CdI₂ (cadmium diiodide), Ga_Cd in a sheet, 1/12 substitution
functional: BLYP+D3(BJ)
net spin magnetic moment per cell: 0.999 μ_B
highest spin magnetic moment among all atomic sites: 0.267 μ_B

Mg₂Hg₂SeTe₃ [Pmm2, No. 25], Sb_Te (site 2 of 2), 16.7% Sb doping
functional: HSE
remark: doubtful
net spin magnetic moment per cell: 0.497 μ_B
highest spin magnetic moment among all atomic sites: 0.107 μ_B

SnGe3Si2N8 [Pm], neutral N vacancy (site 8 of 8), 28-atom cell
functional: LDA
remark: doubtful
net spin magnetic moment per cell: 0.248 μ_B
highest spin magnetic moment among all atomic sites: 0.072 μ_B

LaB₂O₄Cl [P1̄, No. 2], N_O (site 3 of 4), 1/16 substitution
functional: GGA-PBE
net spin magnetic moment per cell: 1 μ_B
highest spin magnetic moment among all atomic sites: 0.899 μ_B

TiSiC₂ [P6₃mc, No. 186], Sc_Ti, 1/8 substitution
functional: GGA-PBEsol
remark: doubtful
net spin magnetic moment per cell: 0.113 μ_B
highest spin magnetic moment among all atomic sites: 0.020 μ_B

gamma-YPS, Zr_Y, 25% Zr doping
functional: GGA-PBE
net spin magnetic moment per cell: 1 μ_B
highest spin magnetic moment among all atomic sites: 0.381 μ_B

ordered Ge₀.₅Si₀.₅O₂ [P2₁/c, No. 14], Cr_Ge, 1/8 substitution
functional: GGA-PBE
net spin magnetic moment per cell: 2 μ_B
highest spin magnetic moment among all atomic sites: 1.648 μ_B

ordered Sc₀.₇₅Al₀.₂₅N [Pm3̄m, No. 221], neutral V_Sc, calculated in a cell of 32 atoms
functional: GGA-PBEsol
remark: doubtful: the moment doesn't fit the electron count, so bands are partly filled on this k-mesh
net spin magnetic moment per cell: 0.890 μ_B
highest spin magnetic moment among all atomic sites: 0.099 μ_B

ordered WS₀.₅Se₁.₅ [P3m1, No. 156], Cl_Se (site 2 of 3), 1/12 substitution
functional: GGA-PBE
remark: doubtful: the cell may not be fully relaxed
net spin magnetic moment per cell: 0.260 μ_B
highest spin magnetic moment among all atomic sites: 0.072 μ_B

rock-salt barium monosulfide [Fm3̄m, No. 225], N_S, 25% N doping
functional: GGA-PBE
net spin magnetic moment per cell: 1 μ_B

ordered ZnSe₀.₂₅S₀.₇₅ [P4̄3m, No. 215], Ga_Zn, 1/16 substitution
functional: r²SCAN
net spin magnetic moment per cell: 0.926 μ_B
highest spin magnetic moment among all atomic sites: 0.202 μ_B

Sc₅In₂N₇ [R3̄m, No. 166], Ti_Sc (site 1 of 3), 20% Ti doping
functional: GGA-PBE
remark: doubtful
net spin magnetic moment per cell: 0.111 μ_B
highest spin magnetic moment among all atomic sites: 0.059 μ_B

In₂Al₂P₃As [R3m, No. 160], Cd_Al (next to 3 As and 1 P), 1/8 substitution
functional: r²SCAN
remark: doubtful: the moment doesn't fit the electron count, so bands are partly filled on this k-mesh
net spin magnetic moment per cell: 0.556 μ_B
highest spin magnetic moment among all atomic sites: 0.075 μ_B

Sc3In2N5 [C2/m], neutral N interstitial, 30-atom cell
functional: PW91
net spin magnetic moment per cell: 1 μ_B
highest spin magnetic moment among all atomic sites: 0.306 μ_B

Ga₅AlAs₆ [P3m1, No. 156], neutral V_Ga (site 2 of 5), calculated in a cell of 36 atoms
functional: r²SCAN
remark: doubtful: the moment doesn't fit the electron count, so bands are partly filled on this k-mesh
net spin magnetic moment per cell: 1.667 μ_B
highest spin magnetic moment among all atomic sites: 0.170 μ_B

In₂AlNP₂ [P3m1, No. 156], neutral V_Al, calculated in a cell of 24 atoms
functional: r²SCAN+D3(BJ)
remark: doubtful: the moment doesn't fit the electron count, so bands are partly filled on this k-mesh
net spin magnetic moment per cell: 0.598 μ_B
highest spin magnetic moment among all atomic sites: 0.049 μ_B

smithsonite (zinc(II) carbonate), neutral V_Zn, calculated in a cell of 40 atoms
functional: LDA
remark: doubtful: the moment doesn't fit the electron count, so bands are partly filled on this k-mesh
net spin magnetic moment per cell: 1.488 μ_B
highest spin magnetic moment among all atomic sites: 0.079 μ_B

ordered W₀.₅Mo₀.₅Se₂ [P6̄m2, No. 187], neutral Mo_Se (next to 3 Mo), calculated in a cell of 24 atoms
functional: rev-vdW-DF2
net spin magnetic moment per cell: 2.003 μ_B
highest spin magnetic moment among all atomic sites: 1.513 μ_B

ZnGeN₂ (zinc germanium dinitride) [R3̄m, No. 166], neutral V_Zn, calculated in a cell of 28 atoms
functional: GGA-PBEsol
remark: doubtful: the moment doesn't fit the electron count, so bands are partly filled on this k-mesh
net spin magnetic moment per cell: 0.658 μ_B
highest spin magnetic moment among all atomic sites: 0.040 μ_B

Ge3Si3N8 [Cc], In substituting for Ge (site 2 of 3), 1 in 6
functional: mBJ
remark: doubtful
net spin magnetic moment per cell: 1 μ_B

H2Cd2O2BrCl [P3m1], Se substituting for Br, 1 in 4
functional: r²SCAN
remark: doubtful
net spin magnetic moment per cell: 0.375 μ_B
highest spin magnetic moment among all atomic sites: 0.184 μ_B

ordered Ba₀.₇₅Sr₀.₂₅S [Pm3̄m, No. 221], neutral Srᵢ, calculated in a cell of 32 atoms
functional: GGA-PBE
remark: doubtful: the moment doesn't fit the electron count, so bands are partly filled on this k-mesh
net spin magnetic moment per cell: 1.006 μ_B
highest spin magnetic moment among all atomic sites: 0.060 μ_B

TlPF6 [R-3m], Cd substituting for Tl, under -1% of biaxial strain in the (0001) plane (on the ordered crystal's own axes), 1 in 4
functional: LDA
net spin magnetic moment per cell: 1 μ_B
highest spin magnetic moment among all atomic sites: 0.956 μ_B

Si4N4SO [Cm], neutral N vacancy (site 2 of 2), 30-atom cell
functional: GGA-PBE
remark: doubtful
net spin magnetic moment per cell: 0.999 μ_B